gaseous SnH2(NH3), name: amminedihydridotin; binary-encounter-Bethe (BEB) theory on Hartree-Fock orbitals with an ωB97M-V threshold (remark: not checked against measurements); total electron-impact ionization cross section at 50 eV: 8.91 Å²; total electron-impact ionization cross section at 70 eV: 8.73 Å²; total electron-impact ionization cross section at 100 eV: 8.00 Å²; total electron-impact ionization cross section at 200 eV: 5.86 Å²; total electron-impact ionization cross section at 500 eV: 3.25 Å²; total electron-impact ionization cross section at 1000 eV: 1.93 Å²
gaseous Mo(NMe2)2, name: bis(dimethylamido)molybdenum; binary-encounter-Bethe (BEB) theory on Hartree-Fock orbitals with an ωB97M-V threshold (remark: not checked against measurements; Hartree-Fock's electronic state may differ from DFT's); total electron-impact ionization cross section at 50 eV: 19.9 Å²; total electron-impact ionization cross section at 70 eV: 21.0 Å²; total electron-impact ionization cross section at 100 eV: 20.5 Å²; total electron-impact ionization cross section at 200 eV: 16.3 Å²; total electron-impact ionization cross section at 500 eV: 9.59 Å²; total electron-impact ionization cross section at 1000 eV: 5.82 Å²
gaseous RuMe, name: methylruthenium; binary-encounter-Bethe (BEB) theory on Hartree-Fock orbitals with an ωB97M-V threshold (remark: not checked against measurements; Hartree-Fock's electronic state may differ from DFT's); total electron-impact ionization cross section at 50 eV: 9.30 Å²; total electron-impact ionization cross section at 70 eV: 9.58 Å²; total electron-impact ionization cross section at 100 eV: 9.23 Å²; total electron-impact ionization cross section at 200 eV: 7.33 Å²; total electron-impact ionization cross section at 500 eV: 4.33 Å²; total electron-impact ionization cross section at 1000 eV: 2.64 Å²
gaseous Ni(CO)3(py), name: tricarbonyl(pyridine)nickel; binary-encounter-Bethe (BEB) theory on Hartree-Fock orbitals with an ωB97M-V threshold (remark: not checked against measurements; its ionization threshold is unsure; Hartree-Fock's electronic state may differ from DFT's); total electron-impact ionization cross section at 50 eV: 19.3 Å²; total electron-impact ionization cross section at 70 eV: 21.7 Å²; total electron-impact ionization cross section at 100 eV: 22.3 Å²; total electron-impact ionization cross section at 200 eV: 19.5 Å²; total electron-impact ionization cross section at 500 eV: 12.5 Å²; total electron-impact ionization cross section at 1000 eV: 7.88 Å²
gaseous IrCp(NH3), name: ammine(cyclopentadienyl)iridium; binary-encounter-Bethe (BEB) theory on Hartree-Fock orbitals with an ωB97M-V threshold (remark: not checked against measurements; Hartree-Fock's electronic state may differ from DFT's); total electron-impact ionization cross section at 50 eV: 21.9 Å²; total electron-impact ionization cross section at 70 eV: 22.7 Å²; total electron-impact ionization cross section at 100 eV: 21.8 Å²; total electron-impact ionization cross section at 200 eV: 17.1 Å²; total electron-impact ionization cross section at 500 eV: 10.0 Å²; total electron-impact ionization cross section at 1000 eV: 6.05 Å²
gaseous Zn(MeCp), name: (methylcyclopentadienyl)zinc; binary-encounter-Bethe (BEB) theory on Hartree-Fock orbitals with an ωB97M-V threshold (remark: not checked against measurements); total electron-impact ionization cross section at 50 eV: 15.6 Å²; total electron-impact ionization cross section at 70 eV: 16.4 Å²; total electron-impact ionization cross section at 100 eV: 15.9 Å²; total electron-impact ionization cross section at 200 eV: 12.8 Å²; total electron-impact ionization cross section at 500 eV: 7.78 Å²; total electron-impact ionization cross section at 1000 eV: 4.82 Å²
gaseous La(OH), name: hydroxolanthanum; binary-encounter-Bethe (BEB) theory on Hartree-Fock orbitals with an ωB97M-V threshold (remark: not checked against measurements; its ionization threshold is unsure; Hartree-Fock's electronic state may differ from DFT's); total electron-impact ionization cross section at 50 eV: 9.88 Å²; total electron-impact ionization cross section at 70 eV: 9.41 Å²; total electron-impact ionization cross section at 100 eV: 8.52 Å²; total electron-impact ionization cross section at 200 eV: 6.27 Å²; total electron-impact ionization cross section at 500 eV: 3.53 Å²; total electron-impact ionization cross section at 1000 eV: 2.11 Å²
gaseous MoCl3(NEt2), name: trichloro(diethylamido)molybdenum; binary-encounter-Bethe (BEB) theory on Hartree-Fock orbitals with an ωB97M-V threshold (remark: not checked against measurements; Hartree-Fock's electronic state may differ from DFT's); total electron-impact ionization cross section at 50 eV: 23.4 Å²; total electron-impact ionization cross section at 70 eV: 25.0 Å²; total electron-impact ionization cross section at 100 eV: 24.5 Å²; total electron-impact ionization cross section at 200 eV: 19.5 Å²; total electron-impact ionization cross section at 500 eV: 11.4 Å²; total electron-impact ionization cross section at 1000 eV: 6.93 Å²
gaseous PbH, name: lead monohydride; binary-encounter-Bethe (BEB) theory on Hartree-Fock orbitals with an ωB97M-V threshold (remark: not checked against measurements; too low, as an outer core shell is left out); total electron-impact ionization cross section at 50 eV: 5.75 Å²; total electron-impact ionization cross section at 70 eV: 5.35 Å²; total electron-impact ionization cross section at 100 eV: 4.67 Å²; total electron-impact ionization cross section at 200 eV: 3.20 Å²; total electron-impact ionization cross section at 500 eV: 1.68 Å²; total electron-impact ionization cross section at 1000 eV: 0.972 Å²
gaseous PS, name: phosphorus monosulfide; binary-encounter-Bethe (BEB) theory on Hartree-Fock orbitals with an ωB97M-V threshold (remark: not checked against measurements); total electron-impact ionization cross section at 50 eV: 7.21 Å²; total electron-impact ionization cross section at 70 eV: 7.18 Å²; total electron-impact ionization cross section at 100 eV: 6.61 Å²; total electron-impact ionization cross section at 200 eV: 4.85 Å²; total electron-impact ionization cross section at 500 eV: 2.67 Å²; total electron-impact ionization cross section at 1000 eV: 1.58 Å²
gaseous ZrF(NMe2)2, name: bis(dimethylamido)fluorozirconium; binary-encounter-Bethe (BEB) theory on Hartree-Fock orbitals with an ωB97M-V threshold (remark: not checked against measurements; Hartree-Fock's electronic state may differ from DFT's); total electron-impact ionization cross section at 50 eV: 19.2 Å²; total electron-impact ionization cross section at 70 eV: 20.5 Å²; total electron-impact ionization cross section at 100 eV: 20.2 Å²; total electron-impact ionization cross section at 200 eV: 16.4 Å²; total electron-impact ionization cross section at 500 eV: 9.78 Å²; total electron-impact ionization cross section at 1000 eV: 5.97 Å²
gaseous Cu(acac)(OH2), name: (acetylacetonato)(aqua)copper; binary-encounter-Bethe (BEB) theory on Hartree-Fock orbitals with an ωB97M-V threshold (remark: not checked against measurements; its ionization threshold is unsure; Hartree-Fock's electronic state may differ from DFT's); total electron-impact ionization cross section at 50 eV: 16.8 Å²; total electron-impact ionization cross section at 70 eV: 18.7 Å²; total electron-impact ionization cross section at 100 eV: 19.1 Å²; total electron-impact ionization cross section at 200 eV: 16.5 Å²; total electron-impact ionization cross section at 500 eV: 10.6 Å²; total electron-impact ionization cross section at 1000 eV: 6.71 Å²
gaseous Mo(O)Me, name: methyloxomolybdenum; binary-encounter-Bethe (BEB) theory on Hartree-Fock orbitals with an ωB97M-V threshold (remark: not checked against measurements; Hartree-Fock's electronic state may differ from DFT's); total electron-impact ionization cross section at 50 eV: 8.56 Å²; total electron-impact ionization cross section at 70 eV: 9.09 Å²; total electron-impact ionization cross section at 100 eV: 8.94 Å²; total electron-impact ionization cross section at 200 eV: 7.27 Å²; total electron-impact ionization cross section at 500 eV: 4.36 Å²; total electron-impact ionization cross section at 1000 eV: 2.67 Å²
gaseous ZrMe3, name: trimethylzirconium; binary-encounter-Bethe (BEB) theory on Hartree-Fock orbitals with an ωB97M-V threshold (remark: not checked against measurements; Hartree-Fock's electronic state may differ from DFT's); total electron-impact ionization cross section at 50 eV: 14.3 Å²; total electron-impact ionization cross section at 70 eV: 14.7 Å²; total electron-impact ionization cross section at 100 eV: 14.1 Å²; total electron-impact ionization cross section at 200 eV: 10.9 Å²; total electron-impact ionization cross section at 500 eV: 6.26 Å²; total electron-impact ionization cross section at 1000 eV: 3.77 Å²
gaseous GaMe(dmae), name: (2-dimethylaminoethoxo)(methyl)gallium; binary-encounter-Bethe (BEB) theory on Hartree-Fock orbitals with an ωB97M-V threshold (remark: not checked against measurements); total electron-impact ionization cross section at 50 eV: 18.1 Å²; total electron-impact ionization cross section at 70 eV: 19.5 Å²; total electron-impact ionization cross section at 100 eV: 19.2 Å²; total electron-impact ionization cross section at 200 eV: 15.7 Å²; total electron-impact ionization cross section at 500 eV: 9.50 Å²; total electron-impact ionization cross section at 1000 eV: 5.87 Å²
gaseous Nb(O)Me2, name: dimethyloxoniobium; binary-encounter-Bethe (BEB) theory on Hartree-Fock orbitals with an ωB97M-V threshold (remark: not checked against measurements; Hartree-Fock's electronic state may differ from DFT's); total electron-impact ionization cross section at 50 eV: 11.3 Å²; total electron-impact ionization cross section at 70 eV: 12.0 Å²; total electron-impact ionization cross section at 100 eV: 11.8 Å²; total electron-impact ionization cross section at 200 eV: 9.45 Å²; total electron-impact ionization cross section at 500 eV: 5.61 Å²; total electron-impact ionization cross section at 1000 eV: 3.42 Å²
gaseous Rh(thd)(CO), name: carbonyl(2,2,6,6-tetramethyl-3,5-heptanedionato)rhodium; binary-encounter-Bethe (BEB) theory on Hartree-Fock orbitals with an ωB97M-V threshold (remark: not checked against measurements; Hartree-Fock's electronic state may differ from DFT's); total electron-impact ionization cross section at 50 eV: 33.7 Å²; total electron-impact ionization cross section at 70 eV: 36.6 Å²; total electron-impact ionization cross section at 100 eV: 36.4 Å²; total electron-impact ionization cross section at 200 eV: 29.8 Å²; total electron-impact ionization cross section at 500 eV: 17.9 Å²; total electron-impact ionization cross section at 1000 eV: 11.0 Å²
gaseous Bi(NH2)2, name: diamidobismuth; binary-encounter-Bethe (BEB) theory on Hartree-Fock orbitals with an ωB97M-V threshold (remark: not checked against measurements); total electron-impact ionization cross section at 50 eV: 9.79 Å²; total electron-impact ionization cross section at 70 eV: 10.0 Å²; total electron-impact ionization cross section at 100 eV: 9.52 Å²; total electron-impact ionization cross section at 200 eV: 7.32 Å²; total electron-impact ionization cross section at 500 eV: 4.20 Å²; total electron-impact ionization cross section at 1000 eV: 2.52 Å²
gaseous MoCp2, name: bis(cyclopentadienyl)molybdenum; binary-encounter-Bethe (BEB) theory on Hartree-Fock orbitals with an ωB97M-V threshold (remark: not checked against measurements; Hartree-Fock's electronic state may differ from DFT's); total electron-impact ionization cross section at 50 eV: 26.3 Å²; total electron-impact ionization cross section at 70 eV: 27.6 Å²; total electron-impact ionization cross section at 100 eV: 26.7 Å²; total electron-impact ionization cross section at 200 eV: 21.0 Å²; total electron-impact ionization cross section at 500 eV: 12.3 Å²; total electron-impact ionization cross section at 1000 eV: 7.44 Å²
gaseous MoF(NH2), name: amidofluoromolybdenum; binary-encounter-Bethe (BEB) theory on Hartree-Fock orbitals with an ωB97M-V threshold (remark: not checked against measurements; Hartree-Fock's electronic state may differ from DFT's); total electron-impact ionization cross section at 50 eV: 7.64 Å²; total electron-impact ionization cross section at 70 eV: 8.26 Å²; total electron-impact ionization cross section at 100 eV: 8.27 Å²; total electron-impact ionization cross section at 200 eV: 6.92 Å²; total electron-impact ionization cross section at 500 eV: 4.26 Å²; total electron-impact ionization cross section at 1000 eV: 2.64 Å²
gaseous RhCp, name: (cyclopentadienyl)rhodium; binary-encounter-Bethe (BEB) theory on Hartree-Fock orbitals with an ωB97M-V threshold (remark: not checked against measurements; Hartree-Fock's electronic state may differ from DFT's); total electron-impact ionization cross section at 50 eV: 16.7 Å²; total electron-impact ionization cross section at 70 eV: 17.5 Å²; total electron-impact ionization cross section at 100 eV: 17.0 Å²; total electron-impact ionization cross section at 200 eV: 13.6 Å²; total electron-impact ionization cross section at 500 eV: 8.05 Å²; total electron-impact ionization cross section at 1000 eV: 4.90 Å²
gaseous Al(C5Me5)Me2, name: dimethyl(pentamethylcyclopentadienyl)aluminium; binary-encounter-Bethe (BEB) theory on Hartree-Fock orbitals with an ωB97M-V threshold (remark: not checked against measurements); total electron-impact ionization cross section at 50 eV: 30.9 Å²; total electron-impact ionization cross section at 70 eV: 32.6 Å²; total electron-impact ionization cross section at 100 eV: 31.5 Å²; total electron-impact ionization cross section at 200 eV: 24.7 Å²; total electron-impact ionization cross section at 500 eV: 14.3 Å²; total electron-impact ionization cross section at 1000 eV: 8.65 Å²
gaseous SnMeEt, name: ethyl(methyl)tin; binary-encounter-Bethe (BEB) theory on Hartree-Fock orbitals with an ωB97M-V threshold (remark: not checked against measurements); total electron-impact ionization cross section at 50 eV: 13.1 Å²; total electron-impact ionization cross section at 70 eV: 13.3 Å²; total electron-impact ionization cross section at 100 eV: 12.5 Å²; total electron-impact ionization cross section at 200 eV: 9.49 Å²; total electron-impact ionization cross section at 500 eV: 5.36 Å²; total electron-impact ionization cross section at 1000 eV: 3.20 Å²
gaseous W(CO)4(SMe2), name: tetracarbonyl(dimethyl sulfide)tungsten; binary-encounter-Bethe (BEB) theory on Hartree-Fock orbitals with an ωB97M-V threshold (remark: not checked against measurements; Hartree-Fock's electronic state may differ from DFT's); total electron-impact ionization cross section at 50 eV: 23.0 Å²; total electron-impact ionization cross section at 70 eV: 24.8 Å²; total electron-impact ionization cross section at 100 eV: 24.6 Å²; total electron-impact ionization cross section at 200 eV: 20.2 Å²; total electron-impact ionization cross section at 500 eV: 12.1 Å²; total electron-impact ionization cross section at 1000 eV: 7.45 Å²
gaseous GeMe3, name: trimethylgermanium; binary-encounter-Bethe (BEB) theory on Hartree-Fock orbitals with an ωB97M-V threshold (remark: not checked against measurements); total electron-impact ionization cross section at 50 eV: 12.3 Å²; total electron-impact ionization cross section at 70 eV: 12.7 Å²; total electron-impact ionization cross section at 100 eV: 12.1 Å²; total electron-impact ionization cross section at 200 eV: 9.28 Å²; total electron-impact ionization cross section at 500 eV: 5.29 Å²; total electron-impact ionization cross section at 1000 eV: 3.17 Å²
gaseous BH(OiPr), name: hydrido(isopropoxo)boron; binary-encounter-Bethe (BEB) theory on Hartree-Fock orbitals with an ωB97M-V threshold (remark: not checked against measurements); total electron-impact ionization cross section at 50 eV: 10.5 Å²; total electron-impact ionization cross section at 70 eV: 11.3 Å²; total electron-impact ionization cross section at 100 eV: 11.1 Å²; total electron-impact ionization cross section at 200 eV: 8.94 Å²; total electron-impact ionization cross section at 500 eV: 5.30 Å²; total electron-impact ionization cross section at 1000 eV: 3.23 Å²
gaseous Mo(cod)(CO)3, name: tricarbonyl(1,5-cyclooctadiene)molybdenum; binary-encounter-Bethe (BEB) theory on Hartree-Fock orbitals with an ωB97M-V threshold (remark: not checked against measurements; Hartree-Fock's electronic state may differ from DFT's); total electron-impact ionization cross section at 50 eV: 29.4 Å²; total electron-impact ionization cross section at 70 eV: 31.7 Å²; total electron-impact ionization cross section at 100 eV: 31.4 Å²; total electron-impact ionization cross section at 200 eV: 25.5 Å²; total electron-impact ionization cross section at 500 eV: 15.3 Å²; total electron-impact ionization cross section at 1000 eV: 9.34 Å²
gaseous Ta(OEt)4, name: tetraethoxotantalum; binary-encounter-Bethe (BEB) theory on Hartree-Fock orbitals with an ωB97M-V threshold (remark: not checked against measurements; Hartree-Fock's electronic state may differ from DFT's); total electron-impact ionization cross section at 50 eV: 28.4 Å²; total electron-impact ionization cross section at 70 eV: 31.0 Å²; total electron-impact ionization cross section at 100 eV: 30.9 Å²; total electron-impact ionization cross section at 200 eV: 25.3 Å²; total electron-impact ionization cross section at 500 eV: 15.2 Å²; total electron-impact ionization cross section at 1000 eV: 9.31 Å²
gaseous SnMe2(tBu), name: (tert-butyl)dimethyltin; binary-encounter-Bethe (BEB) theory on Hartree-Fock orbitals with an ωB97M-V threshold (remark: not checked against measurements); total electron-impact ionization cross section at 50 eV: 20.2 Å²; total electron-impact ionization cross section at 70 eV: 21.0 Å²; total electron-impact ionization cross section at 100 eV: 20.1 Å²; total electron-impact ionization cross section at 200 eV: 15.5 Å²; total electron-impact ionization cross section at 500 eV: 8.90 Å²; total electron-impact ionization cross section at 1000 eV: 5.35 Å²
gaseous P(vinyl)2, name: divinylphosphorus; binary-encounter-Bethe (BEB) theory on Hartree-Fock orbitals with an ωB97M-V threshold (remark: not checked against measurements); total electron-impact ionization cross section at 50 eV: 12.6 Å²; total electron-impact ionization cross section at 70 eV: 13.0 Å²; total electron-impact ionization cross section at 100 eV: 12.5 Å²; total electron-impact ionization cross section at 200 eV: 9.63 Å²; total electron-impact ionization cross section at 500 eV: 5.53 Å²; total electron-impact ionization cross section at 1000 eV: 3.33 Å²
gaseous Ru(CO)4(CNMe), name: tetracarbonyl(methyl isocyanide)ruthenium; binary-encounter-Bethe (BEB) theory on Hartree-Fock orbitals with an ωB97M-V threshold (remark: not checked against measurements; Hartree-Fock's electronic state may differ from DFT's); total electron-impact ionization cross section at 50 eV: 19.0 Å²; total electron-impact ionization cross section at 70 eV: 21.0 Å²; total electron-impact ionization cross section at 100 eV: 21.3 Å²; total electron-impact ionization cross section at 200 eV: 18.0 Å²; total electron-impact ionization cross section at 500 eV: 11.1 Å²; total electron-impact ionization cross section at 1000 eV: 6.87 Å²
gaseous Ta(NMe2)2, name: bis(dimethylamido)tantalum; binary-encounter-Bethe (BEB) theory on Hartree-Fock orbitals with an ωB97M-V threshold (remark: not checked against measurements; Hartree-Fock's electronic state may differ from DFT's); total electron-impact ionization cross section at 50 eV: 20.5 Å²; total electron-impact ionization cross section at 70 eV: 21.3 Å²; total electron-impact ionization cross section at 100 eV: 20.6 Å²; total electron-impact ionization cross section at 200 eV: 16.1 Å²; total electron-impact ionization cross section at 500 eV: 9.42 Å²; total electron-impact ionization cross section at 1000 eV: 5.70 Å²